Al$_{3}$Co$_{4}$Ti (space group I4/mmm, No. 139), at 9 GPa by PBEsol+DMFT => largest paramagnetic-state d-shell local moment at long times 0.225 μB, largest instantaneous d-electron local moment 1.581 μB, quasiparticle mass enhancement 1.451
ZnIrCrTi (space group F$\bar{4}$3m, No. 216) by PBEsol => net magnetization 0.73 μB/atom
4H-ZnS, (11$\bar{2}$0)-plane biaxial strain: +0.5% by WC => calculated lowest direct bandgap 1.835 eV [measured: unstrained ZnS (4H, P63mc): band gap = 3.85 eV]
Y2AuMg (space group Fm-3m), on the lattice of Y2AuZn by PBEsol => average nearest-neighbour interatomic distance 3.064 angstrom, mean bond length between the Mg site and its 8 nearest neighbours 3.064 angstrom
C$_{10}$H$_{16}$O$_{5}$ (space group P1, No. 1), at 0.5 GPa by PET-OMAD-S+D3(BJ) (machine-learned potential) (remark: without LO-TO splitting) => highest-frequency Γ mode without LO–TO splitting 3252 cm^-1
Sn$_{2}$NiAuCu (space group P3m1, No. 156) by MACE-MPA-0 (machine-learned potential) => volume per atom 18.1 Å3/atom
ZrS (space group P4/nmm, No. 129), uniaxial strain ∥ [100]: -1% by MACE-MPA-0 (machine-learned potential) => strain energy E$_{s}$ 0.768 meV per atom, uniaxial stress (tension positive) -1.342 GPa
Ni$_{2}$PdHfSi$_{4}$ (space group Pm, No. 6), uniaxial strain ∥ [001]: -1.2% by PET-OMat-S (machine-learned potential) => strain energy E$_{s}$ 0.428 meV per atom, uniaxial stress (tension positive) -0.865 GPa
AuAgRhY$_{3}$Mg$_{3}$ (space group P$\bar{6}$, No. 174) by PBEsol+DMFT => largest paramagnetic-state d-shell local moment at long times 0.000 μB, largest instantaneous d-electron local moment 1.138 μB, quasiparticle mass enhancement 1.006
AlNiSc$_{2}$O$_{6}$ (space group R3, No. 146) by v2-sregTM => calculated electronic band gap 0.00 eV
CaIn2Te4 (space group I422), -1.5% biaxial strain in the (001) plane by PET-OMAD-S (machine-learned potential) => strain energy E$_{s}$ 2.579 meV per atom, average of the two in-plane principal stresses (tension taken as positive) -0.851 GPa
Al$_{12}$NbHf$_{3}$ (space group Im$\bar{3}$m, No. 229) by PBEsol => E$_{f}$ -0.35 eV atom⁻¹
SnCoIn$_{2}$ (space group F$\bar{4}$3m, No. 216) by SevenNet-0 (machine-learned potential) => volume per atom 21.4 Å3/atom
SeO2 (space group P42/mbc), +6.75% shear strain between [110] and [001] by B3LYP => E$_{onset}$ (α = 10 μm⁻¹) 5.765 eV, R(589 nm) 10.91 %, optical constant n at 589 nm 1.986, optical constant k at λ = 589 nm 0.000, optical constant n at 193 nm 2.903, optical constant k at λ = 193 nm 0.899 [measured: unstrained SeO2 (P42/mbc): refractive index = 1.76 (at 589 nm)]
Bi$_{2}$Ag$_{2}$CsRb$_{3}$ (space group Pm, No. 6) by rMS-RPBEl => conduction-band effective mass 0.20 m_0
Cr$_{3}$V$_{3}$Sb$_{2}$ (space group R32, No. 155), lattice fixed to that of V$_{3}$Mo$_{3}$Sb$_{2}$ by PBEsol => net magnetization 0.13 μB/atom